Simulation summary

Calculations on mode I cleavage on (110) in BaZrO₃ (Pm3̄m) (cubic perovskite, a cut that splits one atomic plane's atoms between the two sides, O outermost on both sides) with r²SCAN+rVV10 on r²SCAN geometries (remark: not checked against measurements; this cut was chosen for its relaxed work, and a flat one may break fewer bonds) yield an ideal work of separation W_sep to create two unrelaxed surfaces of 5.02 J/m² and a peak cohesive stress in unrelaxed cleavage, approximated by the stress at r2SCAN's peak-stress opening of 30.0 GPa.